Task: estimate the r2SCAN with HSE06 band edges result for interstitial H in A-type Y2O3 (P-3m1) (in the growth that favours it most).
Answer: defect formation enthalpy with the Fermi energy at midgap 1.53 eV

Q: What does r2SCAN with HSE06 band edges give for F on O's site in K7BaY2B15O30 (R32) (site 18f at 0.04 0.15 0.63, in the growth that favours it most)?
A: The defect formation enthalpy with the Fermi energy at midgap is 0.44 eV.

Q: What does r2SCAN+rVV10 with HSE06 band edges give for the point defect V_Ag in AgP15 (P-1, No. 2) (defect formation energy minimized over growth conditions)?
A: The defect formation enthalpy with the Fermi energy at midgap is 0.45 eV.

Q: What does r2SCAN with HSE06 band edges give for the point defect Y_Ba in BaZnF4 (Cmc21, No. 36) (defect formation energy minimized over growth conditions)?
A: The defect formation enthalpy with the Fermi energy at midgap is 0.05 eV.

Q: What does r2SCAN+rVV10 with HSE06 band edges give for Se on Br's site in Ba3InSe4Br (I4/mcm) (in the growth that favours it most)?
A: The defect formation enthalpy with the Fermi energy at midgap is -0.21 eV.

Task: estimate the r2SCAN+rVV10 with HSE06 band edges result for the point defect Ba_Tb in BaTb2S4 (Pnma, No. 62) (growth environment most conducive to this defect, lattice site 4c (0.07, 0.25, 0.39)) (remark: further charges may be stable).
Answer: defect formation enthalpy with the Fermi energy at midgap 0.80 eV

Task: estimate the r2SCAN+rVV10 with HSE06 band edges result for the point defect V_Ge in Cu2CdGeTe2Se2 (C2, No. 5) (defect formation energy minimized over growth conditions) (remark: further charges may be stable).
Answer: defect formation enthalpy with the Fermi energy at midgap 2.86 eV

Task: estimate the r2SCAN with HSE06 band edges result for the point defect Y_i in YBiO4 (P2/c, No. 13) (assuming phase equilibrium with the bulk decomposition products).
Answer: defect formation enthalpy with the Fermi energy at midgap 2.16 eV

Q: What does r2SCAN with HSE06 band edges give for a manganese-on-carbon substitution in 4H-SiC (P63mc) (site 2a at 0 0 0.19, in the growth that favours it most)?
A: The defect formation enthalpy with the Fermi energy at midgap is 5.69 eV.

Q: What does r2SCAN with HSE06 band edges give for vanadium incorporated on the copper sublattice in Cu2CdSiSe3S (Cm, No. 8) (defect formation energy minimized over growth conditions)?
A: The defect formation enthalpy with the Fermi energy at midgap is 2.06 eV.

Q: What does r2SCAN with HSE06 band edges give for interstitial Mg in Mg2(SeO3)F2 (Pnma) (in the growth that favours it most) (remark: further charges may be stable)?
A: The defect formation enthalpy with the Fermi energy at midgap is 4.46 eV.

Task: estimate the r2SCAN+rVV10 with HSE06 band edges result for the point defect Mg_Cu in Tl3Cu3Ta2S8 (C2, No. 5) (growth environment most conducive to this defect, lattice site 4c (0.13, 0.25, 0.68)) (remark: further charges may be stable).
Answer: defect formation enthalpy with the Fermi energy at midgap 1.46 eV

Q: What does r2SCAN+rVV10 with HSE06 band edges give for K on Ag's site in K2AgSbS4 (Pnn2) (site 2a at 0 0 0.51, in the growth that favours it most) (remark: further charges may be stable)?
A: The defect formation enthalpy with the Fermi energy at midgap is 0.59 eV.

Q: What does r2SCAN+rVV10 with HSE06 band edges give for the point defect V_Mg in ordered Mg0.125Cd0.875Te (F-43m, No. 216) (defect formation energy minimized over growth conditions) (remark: further charges may be stable)?
A: The defect formation enthalpy with the Fermi energy at midgap is 1.18 eV.

Task: estimate the r2SCAN with HSE06 band edges result for S on O's site in TlHCO2 (Pnna) (in equilibrium with the phases into which the crystal would decompose) (remark: further charges may be stable).
Answer: defect formation enthalpy with the Fermi energy at midgap 0.99 eV

Q: What does r2SCAN+rVV10 with HSE06 band edges give for the point defect V_Cu in kesterite AgCuZnSnSe4 (defect formation energy minimized over growth conditions)?
A: The defect formation enthalpy with the Fermi energy at midgap is 0.26 eV.

Task: estimate the r2SCAN with HSE06 band edges result for the point defect Li_Ca in parawollastonite (CaSiO3) (site 4e, (x, y, z) = (0.03, 0.12, 0.25), μ limit with the lowest defect E_form) (remark: further charges may be stable).
Answer: defect formation enthalpy with the Fermi energy at midgap 0.41 eV

Q: What does r2SCAN+rVV10 with HSE06 band edges give for Ge vacancy in Ge8Se7S (P-1) (site 2i at 0.33 0.73 0.63, in the growth that favours it most)?
A: The defect formation enthalpy with the Fermi energy at midgap is 0.37 eV.

Q: What does r2SCAN with HSE06 band edges give for the point defect H_i in ordered Mg0.75Hg0.25S (P-43m, No. 215) (defect formation energy minimized over growth conditions) (remark: further charges may be stable)?
A: The defect formation enthalpy with the Fermi energy at midgap is 1.04 eV.

Task: estimate the r2SCAN with HSE06 band edges result for the point defect H_i in Zn2SnSiAs4 (I-4, No. 82) (defect formation energy minimized over growth conditions).
Answer: defect formation enthalpy with the Fermi energy at midgap 1.73 eV

Q: What does r2SCAN with HSE06 band edges give for the point defect Al_Be in BeCN2 (I-4m2, No. 119) (assuming phase equilibrium with the bulk decomposition products)?
A: The defect formation enthalpy with the Fermi energy at midgap is 1.81 eV.

Task: estimate the r2SCAN with HSE06 band edges result for the point defect Mg_Zn in ordered Mg0.25Zn0.75O (Cm, No. 8) (2a position (0.25, 0, 0.91), optimal growth conditions for forming this defect).
Answer: defect formation enthalpy with the Fermi energy at midgap 0.11 eV

Task: estimate the r2SCAN+rVV10 with HSE06 band edges result for the point defect Ga_Ge in GeO (Pca21, No. 29) (defect formation energy minimized over growth conditions) (remark: further charges may be stable).
Answer: defect formation enthalpy with the Fermi energy at midgap 0.77 eV

Task: estimate the r2SCAN+rVV10 with HSE06 band edges result for the point defect V_Cd in ordered CdTe0.5Se0.5 (I-42d, No. 122) (defect formation energy minimized over growth conditions).
Answer: defect formation enthalpy with the Fermi energy at midgap 1.67 eV

Task: estimate the r2SCAN+rVV10 with HSE06 band edges result for Ge vacancy in BaGeSiS4 (P21/m) (in the growth that favours it most).
Answer: defect formation enthalpy with the Fermi energy at midgap 1.06 eV

Task: estimate the r2SCAN with HSE06 band edges result for the point defect Mg_i in anti-bixbyite Mg3P2 (defect formation energy minimized over growth conditions) (remark: further charges may be stable).
Answer: defect formation enthalpy with the Fermi energy at midgap -0.60 eV

Task: estimate the r2SCAN with HSE06 band edges result for interstitial O in Pb6B10O21 (P-1) (in the growth that favours it most) (remark: further charges may be stable).
Answer: defect formation enthalpy with the Fermi energy at midgap 1.31 eV

Q: What does r2SCAN+rVV10 with HSE06 band edges give for F on Se's site in Al2TeSe2 (I41md) (in the growth that favours it most)?
A: The defect formation enthalpy with the Fermi energy at midgap is 1.58 eV.

Task: estimate the r2SCAN with HSE06 band edges result for Ce on Ga's site in Ga4TiO8 (C2/m) (site 4i at 0.24 0 0.64, in the growth that favours it most) (remark: further charges may be stable).
Answer: defect formation enthalpy with the Fermi energy at midgap 1.07 eV

Task: estimate the r2SCAN with HSE06 band edges result for the point defect Cr_Ga in GaAlO3 (Pna21, No. 33) (4a position (0.18, 0.15, 0), optimal growth conditions for forming this defect).
Answer: defect formation enthalpy with the Fermi energy at midgap 1.46 eV

Q: What does r2SCAN with HSE06 band edges give for the point defect F_S in BaAgSF (P4/nmm, No. 129) (defect formation energy minimized over growth conditions) (remark: further charges may be stable)?
A: The defect formation enthalpy with the Fermi energy at midgap is 1.72 eV.

Task: estimate the r2SCAN with HSE06 band edges result for Na on Ca's site in Na2Ca3Si6O16 (P-1) (site 2i at 0.47 0.62 0.62, in the growth that favours it most) (remark: further charges may be stable).
Answer: defect formation enthalpy with the Fermi energy at midgap 0.02 eV